First-principles data

With PBEsol, we obtain for the (110) surface of SnGe (space group F-43m) (4.4 Å film, hydrogen-capped) (remark: doubtful: it includes the strain energy of another functional's geometry) a surface energy referenced to the bulk and molecular H$_{2}$ of 0.397 J/m2.
With PET-OMat-S (machine-learned potential), we obtain for Te on the Se site (site 2 of 4) in RbKSe$_{3}$ (space group P1, no. 1) (1-in-18 replacement) a substitution energy of 0.31 eV.
Calculations on a neutral Hf vacancy in HfTiSi$_{4}$ (space group P2$_{1}$/m, no. 11) (periodic cell with 24 atoms) with WC yield a density of electronic states g(E) within roughly 0.4 eV on either side of the Fermi level of 0.299 states/eV per atom.
With PBE, we obtain for the HfZrO$_{4}$(010) surface (space group Pc, no. 7) (15.7 Å thick film) (remark: doubtful: it includes the strain energy of another functional's geometry) a surface formation energy of 1.23 J/m2.